First-principles data

r2SCAN meta-GGA gives B₂CsO₅TlZn (space group P1̄, No. 2) a calculated density of 5.10 g/cc, an E_hull (compound itself excluded from the hull) of 37 meV/atom and a cohesive energy Ec of 5.15 eV atom⁻¹.
r2SCAN meta-GGA predicts that GeMgO₃ ilmenite has a calculated density of 4.96 g/cc and a cohesive energy Ec of 5.16 eV atom⁻¹. Experiment gives it a density of 4.97 g/cm³ (ilmenite).
r2SCAN meta-GGA gives the scandium arsenide Sc₃As₂ (space group Pnma, No. 62) a calculated density of 4.62 g/cc, an E_hull (compound itself excluded from the hull) of -10 meV/atom, a cohesive energy Ec of 4.89 eV atom⁻¹ and an electronic density of states at the Fermi level N(EF) of 0.58 per eV per atom.
r2SCAN meta-GGA gives RbZr4O2N3 (space group R-3m) a calculated density of 6.46 g/cc, an E_hull (compound itself excluded from the hull) of 218 meV/atom, a cohesive energy Ec of 6.43 eV atom⁻¹ and an electronic density of states at the Fermi level N(EF) of 0.20 per eV per atom.
r²SCAN+rVV10 predicts that In3Se (space group R-3m) has a calculated density of 6.73 g/cc, an E_hull (compound itself excluded from the hull) of 50 meV/atom, a cohesive energy Ec of 2.94 eV atom⁻¹ and an electronic density of states at the Fermi level N(EF) of 0.35 per eV per atom.
r²SCAN+rVV10 gives the vanadium telluride V₁₉Te₁₆ (space group Pm, No. 6) a calculated density of 6.42 g/cc, an E_hull (compound itself excluded from the hull) of 37 meV/atom and a cohesive energy Ec of 4.37 eV atom⁻¹.
r²SCAN+U predicts that Fe₅Ge₆Mg₇Mn₅O₃₂ (space group P1̄, No. 2) has a calculated density of 4.73 g/cc and an E_hull (compound itself excluded from the hull) of 45 meV/atom.
r2SCAN meta-GGA predicts that the barium iridium arsenide BaIrAs₂ (space group P2₁/m, No. 11) has a calculated density of 8.18 g/cc, an E_hull (compound itself excluded from the hull) of 82 meV/atom, a cohesive energy Ec of 4.53 eV atom⁻¹ and an electronic density of states at the Fermi level N(EF) of 0.42 per eV per atom.
r2SCAN meta-GGA gives the Sc-Hf-Ti compound ScHf₃Ti₅ (space group P6̄2m, No. 189) a calculated density of 7.71 g/cc, an E_hull (compound itself excluded from the hull) of 25 meV/atom and an electronic density of states at the Fermi level N(EF) of 0.55 per eV per atom.
r2SCAN meta-GGA gives O₆SbSmSr₂ (space group P2₁/c, No. 14) a calculated density of 6.21 g/cc and an E_hull (compound itself excluded from the hull) of -42 meV/atom. Experimentally, O6SbSmSr2 (tetragonal) has a density of 6.26 g/cm³.
r2SCAN meta-GGA predicts that Sr6Ge2OS (space group P21/c) has a calculated density of 4.02 g/cc and a cohesive energy Ec of 3.85 eV atom⁻¹.
r2SCAN meta-GGA predicts that the scandium hafnium nitride Sc₆Hf₂N₇ (space group P4₃32, No. 212) has a calculated density of 6.55 g/cc, an E_hull (compound itself excluded from the hull) of 22 meV/atom, a cohesive energy Ec of 6.72 eV atom⁻¹ and an electronic density of states at the Fermi level N(EF) of 0.21 per eV per atom.
r2SCAN meta-GGA gives BMg₃N₃ (space group P4/mmm, No. 123) a calculated density of 2.81 g/cc, an E_hull (compound itself excluded from the hull) of 63 meV/atom and a cohesive energy Ec of 4.66 eV atom⁻¹. In experiments on BMg3N3 (hexagonal, Mg3BN3(I), low-pressure phase, P63/mmc), the density is 2.4 g/cm³ (calculated from lattice parameters).
r²SCAN+U gives ZnV7O17 (space group P-1) a calculated density of 3.24 g/cc and an E_hull (compound itself excluded from the hull) of 16 meV/atom.
r2SCAN meta-GGA predicts that BrSbSc₂Zn (space group R3̄m, No. 166) (no spin) has a calculated density of 4.83 g/cc and an electronic density of states at the Fermi level N(EF) of 0.362 per eV per atom.
r2SCAN meta-GGA predicts that B₈BiHf₄Ta₂Tl (space group Imm2, No. 44) has a calculated density of 12.14 g/cc, an E_hull (compound itself excluded from the hull) of 89 meV/atom, a cohesive energy Ec of 6.72 eV atom⁻¹ and an electronic density of states at the Fermi level N(EF) of 0.25 per eV per atom.